{"compound": "orthorhombic MoSi6W2(001) surface", "space_group": "C222, no. 21", "system": "film 13.2 angstroms in thickness", "method": "SevenNet-l3i5 (machine-learned potential)", "surface energy [J/m2]": 1.4}
{"compound": "face-centered cubic Ir(110) surface", "system": "film 5.5 angstroms in thickness", "method": "MEAM (force field)", "surface energy [J/m2]": 3.1}
{"compound": "MgPb", "space_group": "Pmma", "system": "(100) surface, 10.7 Å film", "method": "DFT-PBEsol", "surface energy [J/m2]": 0.5}
{"compound": "orthorhombic MgN2Si(010) surface", "system": "film 16.2 angstroms in thickness", "method": "DFT-PBEsol", "surface energy [J/m2]": 2.1}
{"compound": "trigonal CNbTi(11-20) surface", "space_group": "P3m1, no. 156", "system": "film 4.6 angstroms in thickness", "method": "PET-MAD-S 1.6 (machine-learned potential)", "surface energy [J/m2]": 3.2}
{"compound": "tetragonal C2NbW(110) surface", "space_group": "P4/mmm, no. 123", "system": "film 6.6 angstroms in thickness", "method": "DFT-PBE", "remark": "doubtful: it includes the strain energy of another functional's geometry", "surface energy [J/m2]": 1.5}
{"compound": "orthorhombic C3Ta2Ti(001) surface", "space_group": "Immm, no. 71", "system": "film 9.4 angstroms in thickness", "method": "DFT-PBEsol", "remark": "doubtful: it includes the strain energy of another functional's geometry", "surface energy [J/m2]": 4.1}
{"compound": "monoclinic ZrO2", "space_group": "P21/c", "system": "(001) surface, 5.2 Å film", "measured": "ZrO2 (monoclinic, P21/c): mean surface energy 2.9 J/m² (surface enthalpy, hydrated surface, averaged over facets, calorimetry on nanoparticles)", "method": "DFT-PBE", "remark": "doubtful: it includes the strain energy of another functional's geometry", "surface energy [J/m2]": 1.0}
{"compound": "LiZrNbCu", "space_group": "Pmm2", "system": "(010) surface, 10.9 Å film", "method": "DFT-r2SCAN", "remark": "doubtful: it includes the strain energy of another functional's geometry", "surface energy [J/m2]": 1.4}
{"compound": "orthorhombic BTi(001) surface", "space_group": "Pnma, no. 62", "system": "film 9.1 angstroms in thickness", "method": "revPBE", "remark": "doubtful: it includes the strain energy of another functional's geometry", "surface energy [J/m2]": 3.1}
{"compound": "Fe2O3", "space_group": "R-3c", "system": "(0001) surface, 6.6 Å film", "measured": "Fe2O3 (haematite, R-3c): mean surface energy 1.357 J/m² (surface free energy in vacuo)", "method": "rigid-ion Morse (force field)", "surface energy [J/m2]": 3.6}
{"compound": "trigonal AuPdSn2(10-10) surface", "space_group": "P-3m1, no. 164", "system": "film 11.0 angstroms in thickness", "method": "DFT-PBE", "surface energy [J/m2]": 0.7}
{"compound": "zinc-blende AlN(110) surface", "system": "film 9.3 angstroms in thickness", "method": "DFT-PBEsol", "surface energy [J/m2]": 2.4}
{"compound": "orthorhombic Co3Cu2(001) surface", "space_group": "Immm, no. 71", "system": "film 12.1 angstroms in thickness", "method": "DFT (LDA)", "surface energy [J/m2]": 3.3}
{"compound": "orthorhombic Co2P(010) surface", "system": "film 6.9 angstroms in thickness", "method": "DFT-PBEsol", "surface energy [J/m2]": 2.5}
{"compound": "trigonal F3Lu(11-20) surface", "space_group": "P-3m1, no. 164", "system": "film 7.7 angstroms in thickness", "method": "WC", "surface energy [J/m2]": 0.5}
{"compound": "tetragonal Pb3Se2Te(110) surface", "space_group": "I4/mmm, no. 139", "system": "film 6.2 angstroms in thickness", "method": "PET-OMat-S (machine-learned potential)", "surface energy [J/m2]": 0.1}
{"compound": "delta-NW(11-20) surface", "space_group": "P-6m2, no. 187", "system": "film 11.5 angstroms in thickness", "method": "DFT-r2SCAN", "remark": "doubtful: it includes the strain energy of another functional's geometry", "surface energy [J/m2]": 1.8}
{"compound": "L11 CuNi(11-20) surface", "space_group": "R-3m, no. 166", "system": "film 3.7 angstroms in thickness", "method": "DFT-PBEsol", "surface energy [J/m2]": 2.4}
{"compound": "alpha-LiFeO2-type InLiO2(110) surface", "system": "film 9.2 angstroms in thickness", "method": "TPSS", "remark": "doubtful: it includes the strain energy of another functional's geometry", "surface energy [J/m2]": 1.4}
{"compound": "monoclinic AsIn3PSb(010) surface", "space_group": "Cm, no. 8", "system": "film 8.7 angstroms in thickness", "method": "DFT-PBEsol", "surface energy [J/m2]": 0.5}
{"compound": "ThCr2Si2-type Co2P2Sr(101) surface", "space_group": "I4/mmm, no. 139", "system": "film 3.5 angstroms in thickness", "method": "SevenNet-0 (machine-learned potential)", "surface energy [J/m2]": 0.9}
{"compound": "Li4Ag2PbBi", "space_group": "R3m", "system": "(11-20) surface, 11.8 Å film", "method": "PBE+D3", "remark": "doubtful: it includes the strain energy of another functional's geometry", "surface energy [J/m2]": 0.8}
{"compound": "CoCu", "space_group": "P-6m2", "system": "(11-20) surface, 4.9 Å film", "method": "PET-OMat-S (machine-learned potential)", "surface energy [J/m2]": 2.0}